Simulation summary

formula & symmetry & case & functional & κ$_{L}$,a [W/mK] & κ$_{L}$ along b [W/mK] & lattice part of the thermal conductivity along c [W/mK] \\
\hline
LiRhS$_{2}$ & P$\bar{3}$m1 & absolute temperature 300 K & r²SCAN & 15 & 15 & 1.8 \\